According to AMSET without the carriers' screening of phonons (r2SCAN's bands fitted to HSE06's, with spin-orbit coupling), MgIn2S4 [Fd-3m] has a polar optical phonon (POP) fraction of intrinsic electron scattering at 600 K of 99 %, an n-type power factor anisotropy at 600 K (AMSET, best-axis peak over worst-axis value at the same doping) of 1.0, an AMSET power factor at 600 K and optimal electron doping along the most favourable axis of 10.8 μW/(cm K²), a σ (AMSET, ne = 10¹⁹ cm⁻³, T = 600 K) of 34 S/cm and an AMSET-calculated mobility at 600 K for an electron concentration of 10¹⁹ cm⁻³ of 21 cm² V⁻¹ s⁻¹.